Simulation summary

## OsTlBr₆ in R-3m, no. 166, under uniaxial strain of +0.75% in the [11-20] direction
DFT-PBEsol results
remark: doubtful
electron effective mass: 1.04 m_e

## Sr₃NbN₃ in Cmcm, no. 63
DFT-PBEsol results
remark: doubtful
mean electronic relative permittivity: 7.802
long-wavelength refractive index (mean over directions): 2.793

## Y₂Pt₂O₅ in P4₂/m, no. 84
DFT-PBEsol results
shear modulus (Hill average): 51.35 GPa
Young's modulus (Hill average): 139.4 GPa
elastic constant C11: 228.7 GPa
elastic constant C12: 111.0 GPa
elastic constant C13: 122.1 GPa

## Nb₅Ir₄Pd in P4/mmm, no. 123, under uniaxial strain of +2% in the [001] direction
DFT-r2SCAN results
mean transverse strain: -0.604 %